crystal & symmetry & case & theory & result \\
\hline
BiSrBS₄ & P-1, triclinic & - & HSE06 & calculated widest gap near the Fermi level 2.540 eV; calculated gap between filled and empty levels 2.540 eV \\
SnGe₅Se₅Te & P3m1, trigonal & neutral germanium-on-tellurium antisite defect, 48 atoms/cell & HSE06 & calculated widest gap near the Fermi level 0.208 eV; calculated gap between filled and empty levels 0.000 eV \\
In₇Te₁₀ & R32, rhombohedral & aluminum-on-tellurium substitution (site 3 of 5), sublattice concentration 1/20 & HSE06 & calculated widest gap near the Fermi level 0.928 eV; calculated gap between filled and empty levels 0.928 eV; net spin moment of the cell 1 μB; largest spin moment on one atom 0.295 μB \\
In4Al3P6As & R3m & Hg substituting for In (site 1 of 4), 1 in 12 & HSE06 & calculated widest gap near the Fermi level 1.579 eV; calculated gap between filled and empty levels 0.000 eV \\